| Formula | Space group | System | Functional | Calculated maximum bandgap in the neighbourhood of the Fermi energy [eV] | Calculated E_gap (HOMO-LUMO) [eV] |
|---|---|---|---|---|---|
| MgCd2Zn3Se6 | Cm, no. 8 | chlorine at the selenium position (next to 3 Cd and 1 Zn), 5.56% Cl doping | r2SCAN+SOC | 1.131 | 0.000 |